DFT results

compound, space group, functional, remark, total magnetic moment per atom [μ_B/atom]
Rh8Ni6SnGe, #65, BEEF-vdW, doubtful, 0.21